Simulation summary

With rev-vdW-DF2, we obtain for SiHF2* → SiHF* + F* on Mo(110) (remark: not checked against measurements) a ΔE_rxn (species adsorbed separately) of -0.12 eV. With optB88-vdW//rev-vdW-DF2, we obtain for the reaction cyclo[CH2CH2CH2CHCHCH]* → chd* + H* on Si-terminated tetragonal MoSi2(112) (chd: 1,3-cyclohexadiene) (remark: not checked against measurements) a ΔE_rxn (species adsorbed separately) of -0.32 eV. With rev-vdW-DF2, we obtain for the reaction Ti(NH)* → Ti* + NH* on N/Ti-terminated TiN(100) (remark: this method puts whole depositions too far uphill) a ΔE_rxn (species adsorbed separately) of 2.05 eV. With optB88-vdW//rev-vdW-DF2, we obtain for splitting of chemisorbed AlH3Cl into adsorbed AlH3 and a chlorine adatom on Al-terminated RuAl(100) (remark: this method puts whole depositions too far uphill) a ΔE_rxn (species adsorbed separately) of 0.35 eV. With rev-vdW-DF2, we obtain for the dissociation of adsorbed SiF2I into adsorbed SiFI and F on Si/Ti-terminated C54 TiSi2(131) (a < b < c setting) (remark: not checked against measurements) a ΔE_rxn (species adsorbed separately) of -0.54 eV. Calculations on the etch step (*Si)2(*SiH)SiH + H2O2(g) → (*Si)2SiH(OH) + *SiH(OH) (H2O2 breaking the Si-Si dimer bond) on Si(100)-(2×1):H with one H on each dimer atom (1.18 nm² surface cell) with r2SCAN+rVV10 (remark: not checked against measurements; other bonds change too) yield a reaction energy ΔE_r from the isolated reactants to the product of -5.04 eV. Calculations on the reaction GaCl3 → GaCl2* + Cl* on amorphous Al2O3 with 7.2×10¹⁴ OH/cm² (1.11 nm² supercell) with optB88-vdW//r2SCAN+rVV10 (remark: not checked against measurements; one patch of a glass that a learned potential made; other bonds change too; the slab has a lower form) yield a reaction energy from the separated reactants to the adsorbed products of -1.71 eV. With rev-vdW-DF2, we obtain for the reaction SiI2OC(CH3)(CHC(CH3)(O))* → acac* + SiI2* on Ni/Si-terminated NiSi(111) (acac: acetylacetonate) (remark: not checked against measurements; the surface itself rearranges; a bond is so stretched that an adsorbate may be little more than its pieces) a ΔE_rxn (species adsorbed separately) of -0.33 eV. With r2SCAN+rVV10//rev-vdW-DF2, we obtain for the reaction Ni(PF3)* → Ni* + PF3* on Ni-terminated δ-Ni2Si(100) (axes b < a < c) (remark: this method puts whole depositions too far uphill) a ΔE_rxn (species adsorbed separately) of 0.00 eV. Calculations on the reaction O-H* + Ru(tmm)(CO)3 → O-Ru(CO)3(tmm·H)* (Ru(tmm)(CO)3 = tricarbonyl(trimethylenemethane)ruthenium) at a full inhibitor layer of butyltrihydroxysilane (bound by Si(nBu)(OH)3 → SiC4H11O3* + H*; 2.8 per nm²), less one molecule per cell, on methylated a-SiO2 representing SiOCH, with surface densities of 2.8 nm⁻² for Si-CH3 and 1.4 nm⁻² for OH (1.45 nm² supercell) with r2SCAN+rVV10 (remark: not checked against measurements; a surface atom is drawn up, over an unknown barrier; one patch of a glass that a learned potential made; the slab may have a lower form) yield a reaction energy from the separated reactants to the adsorbed products of -0.27 eV. Calculations on the reaction Si(CH3)3(N(C(CH3)(NCH3))(CH3))* → Me-amd* + Si(CH3)3* on Ru(0001) (Me-amd: N,N'-dimethylacetamidinate) with rev-vdW-DF2 (remark: not checked against measurements) yield a ΔE_rxn (species adsorbed separately) of -0.87 eV. With RPBE//rev-vdW-DF2, we obtain for the reaction Si2* → 2 Si* on Si-terminated NbSi2(10-12) (remark: not checked against measurements) a ΔE_rxn (species adsorbed separately) of 0.27 eV. Calculations on the reaction SiF2CH3(a) → SiFCH3(a) + F(a) on RhSi(011) in the MnP structure with Si termination (axes b < a < c) with optB88-vdW//rev-vdW-DF2 (remark: not checked against measurements) yield a ΔE_rxn (species adsorbed separately) of -0.45 eV. With RPBE//rev-vdW-DF2, we obtain for the reaction of a surface-bound acac ligand with one O adatom yielding surface-bound CH3C(O)CHC(CH2)O and OH on the (0001) face of Co (acac: acetylacetonate) (remark: not checked against measurements) a ΔE_rxn (species adsorbed separately) of 0.40 eV. Calculations on the reaction O-H* + Hf(MeCp)2Me2 → O-Hf(MeCp)Me2* + MeCpH (Hf(MeCp)2Me2 = dimethylbis(methylcyclopentadienyl)hafnium) on amorphous Ta2O5 with 4.7×10¹⁴ OH/cm² (1.27 nm² supercell) with rev-vdW-DF2//r2SCAN+rVV10 (remark: not checked against measurements; one patch of a glass that a learned potential made; the slab has a lower form) yield a reaction energy from the separated reactants to the adsorbed products of -1.27 eV, an overall reaction energy, separated reactants to separated products of -0.70 eV and a desorption energy of the gaseous by-product of 0.57 eV. With r2SCAN+rVV10, we obtain for the reaction MoO2Cl2 → MoO2Cl* + Cl* at a full inhibitor layer of aniline (bound by aniline → C6H6N* + ½ H2; 2.0 per nm²), less one molecule per cell, on clean W(110) (1.48 nm² supercell) (remark: not checked against measurements) a reaction energy from the separated reactants to the adsorbed products of -5.47 eV. With r2SCAN+rVV10, we obtain for the reaction AsH3(g) → AsH2* + H* (dissociative adsorption) at the two atoms of one dimer (bare Si and bare Si) on clean Si(001)-(2×1) with one As atom in the nearest equivalent top-layer site not bonded to the reaction site (2.36 nm² surface cell) (remark: not checked against measurements) an overall reaction energy, from the separated reactants to the product of -2.56 eV. Calculations on the reaction P-O + NH3 → P-NH2 + H-O of one molecule with one P-O bond in B- and P-doped silica glass with B:P:Si = 3:2:14 (simulated as Si28B6P4O75) (for a single site chosen for its low-energy transition state, bond length 1.56 Å, the P under attack bound to 4 O and the departing O to 1 B and 1 P at 110° to that bond) with rev-vdW-DF2 on r2SCAN+rVV10 geometries (remark: the same calculation in r2SCAN+rVV10 missed its lab check on reaction energies; the glass is a bond-switching model; other bonds change too; includes a lasting rearrangement of the glass) yield an E(product) − E(empty glass) − E(free molecule) of -0.03 eV. Calculations on the reaction H* + H* → H2(g) (recombinative desorption) at two neighbouring top atoms (N-H and N-H) on AlN(000-1) with adsorbed H (0.75 ML H coverage, 1.00 nm² surface cell) with rev-vdW-DF2//r2SCAN+rVV10 (remark: not checked against measurements) yield a reaction energy to the separated products of 4.73 eV. Calculations on the reaction Hf-O + H2O → Hf-OH + H-O of one molecule with one Hf-O bond in amorphous HfSiO4 (at one 2.07 Å bond picked as typical, with the attacked Hf bonded to 6 O, and the leaving O to 3 Hf at angles of 98° and 138° to the bond) with r2SCAN+rVV10 (remark: this method missed its lab check on reaction energies; a learned potential made the glass; other bonds change too; the search is unsure in glasses with a metal; the attacked bond doesn't fully break) yield an E(product) − E(empty glass) − E(free molecule) of -0.26 eV. Calculations on the reaction Ir(EtCp)* + H* → Ir* + EtCpH* on Ir(211) (EtCpH: 1-ethylcyclopentadiene) with rev-vdW-DF2 (remark: this method puts whole depositions too far uphill) yield a ΔE_rxn (species adsorbed separately) of 0.36 eV. Calculations on the reaction N (adatom) + P (top layer) → N (top layer) + P (adatom) (an adatom's exchange into the top layer) on clean InP(110) (1.47 nm² cell) with HSE06-D3(BJ)//r2SCAN+rVV10 (remark: not checked against measurements) yield a reaction energy of 0.45 eV. With rev-vdW-DF2 on r2SCAN+rVV10 geometries, we obtain for the reaction Si-N + NH3 → Si-NH2 + H-N of one molecule with one Si-N bond in Si52N56H16 model of Si-rich a-SiN:H with 13% hydrogen content (lowest value found among bonds of this type) (remark: the same calculation in r2SCAN+rVV10 missed its lab check on reaction energies; the glass is a bond-switching model) an E(product) − E(empty glass) − E(free molecule) of -0.61 eV. With RPBE//rev-vdW-DF2, we obtain for cyclo[CH2CH2CHCHCH2CHCHCH](ads) + O(ads) → cyclo[CH2CHCHCH2CHCHCHCH](ads) + OH(ads) on Cu(111) (remark: not checked against measurements) a ΔE_rxn (species adsorbed separately) of 0.32 eV.